tetragonal Al2PdHf (No. 123)
functional: PBEsol
orientationally averaged ρλ figure of merit: 11.83 10⁻¹⁶ Ω m²
in-plane ρ_0 × λ (⊥ c): 11.83 10⁻¹⁶ Ω m²
c-axis resistivity–mean free path product: 11.82 10⁻¹⁶ Ω m²
isotropic Poisson ratio (VRH): 0.283
v_L (polycrystal): 5.177 km s⁻¹
S-wave velocity of the polycrystalline material: 2.848 km s⁻¹

L21 Co2MnSi, +3% biaxial strain in the (110) plane
functional: HSE06
near-Fermi-level density of states (DOS, window half-width ≈ 0.2 eV): 0.304 states/eV per atom
degree of spin polarisation around E_F: 14.22 %
largest local magnetic moment (spin contribution): 3.558 μ_B
energy difference ΔE with respect to the unstrained lattice: 22.58 meV per atom
average of the two in-plane principal stresses (tension taken as positive): 9.912 GPa
measured: unstrained Co2MnSi (Heusler, Fm-3m): ordered moment 3.57 μB (for Mn)

trigonal Cd2B (No. 164)
functional: HSE06
calculated E_g: 0.00 eV

tetragonal VTiSi (No. 129)
functional: HSEsol
remark: without LO-TO splitting
top zone-centre optical mode: 428 cm^-1

monoclinic Sr2Ca2Pb2P2BiSb (No. 8)
functional: optB88-vdW
remark: doubtful
effective mass of electrons: 0.39 m_e

Mg6TeS4Se (Cm)
functional: r2SCAN
⟨d_NN⟩ (Mg site, 4-fold coordination): 2.533 Å

trigonal Al2CaC2 (No. 164), at 4 GPa
functional: optPBE-vdW
mean atomic volume: 12.8 Å³/atom

AlB2-type ZrB2, +0.5% biaxial strain in the (10-10) plane
functional: MS1
near-Fermi-level density of states (DOS, window half-width ≈ 0.2 eV): 0.101 states/eV per atom
energy difference ΔE with respect to the unstrained lattice: 0.875 meV per atom
average of the two in-plane principal stresses (tension taken as positive): 2.948 GPa

CsK3H4O4 (P1)
functional: SevenNet-0 (machine-learned potential)
E_form: -1.34 eV per atom

rhombohedral AlInZn3S6 (No. 146)
functional: r2SCAN
harmonic mean of the directional hole effective masses: 0.721 m_e
ω_max(Γ) of the simulation cell: 443.0 cm^-1

SnSiO4 (P2221)
functional: HSE06
calculated minimum vertical band gap: 4.764 eV

tetragonal Ta2VB2 (No. 127)
functional: HSE06
near-Fermi-level density of states (DOS, window half-width ≈ 0.2 eV): 0.243 states/eV per atom

orthorhombic HfSc2N (No. 71), -1.2% biaxial strain in the (001) plane
functional: r2SCAN
lattice parameter a: 3.264 Å
b: 4.326 Å
c lattice constant: 10.10 Å
theoretical density: 6.579 g cm⁻³
average nearest-neighbour interatomic distance: 2.201 Å
minimum first-shell coordination distance d_min of N: 2.163 Å

orthorhombic GaHI (No. 71)
functional: TASK
harmonic mean of the directional hole effective masses: 0.334 m_e

hexagonal AgTi6Te2 (No. 189)
functional: HSE06
calculated E_g: 0.00 eV

orthorhombic Zn2Ni3Y (No. 65)
functional: r2SCAN
theoretical density: 7.641 g cm⁻³
average nearest-neighbour interatomic distance: 2.518 Å
lattice parameter a: 5.041 Å
b: 8.493 Å
c lattice constant: 4.018 Å
⟨d_NN⟩ (Zn site, 8-fold coordination): 2.491 Å

trigonal TaSnTiSe6 (No. 156), +2% biaxial strain in the (10-10) plane, other dimensions held
functional: vdW-DF-C09
calculated E_g: 0.00 eV

orthorhombic Ag2AuNi5 (No. 42)
functional: EAM (force field)
isotropic shear modulus μ (Hill approximation): 29.09 GPa
Hill-averaged Young's modulus: 81.02 GPa
ω_max(Γ) of the simulation cell: 252.6 cm^-1
formation energy referenced to the Pmm2 phases of Au3Ag and Ni3Ag: -31.16 meV per atom
isotropic Poisson ratio (VRH): 0.392
v_L (polycrystal): 3.906 km s⁻¹

tetragonal Na4Br3I (No. 121)
functional: PET-OMat-S (machine-learned potential)
mean atomic volume: 38.6 Å³/atom

rhombohedral GeTiO3 (No. 148)
functional: r2SCAN
remark: doubtful: two programs disagree under PBEsol
c lattice constant: 20.29 Å

cubic MoTa2Ti (No. 225), on the lattice of TiV2Mo
functional: BEEF-vdW
near-Fermi-level density of states (DOS, window half-width ≈ 0.2 eV): 1.252 states/eV per atom
Fermi-surface average of v_F: 5.250 10⁵ m/s

tetragonal Ga4Ta3HfSb4 (No. 107)
functional: vdW-DF-cx
near-Fermi-level density of states (DOS, window half-width ≈ 0.4 eV): 0.530 states/eV per atom

RbFeF6 (R-3m)
functional: vdW-DF2
E_form: -2.44 eV per atom

tetragonal CaRbCsCl4 (No. 107)
functional: HSE06+BSE
binding energy of the lowest Q = 0 exciton: 1.083 eV
energy of the first bright exciton: 5.335 eV
BSE refractive index at 589 nm: 1.748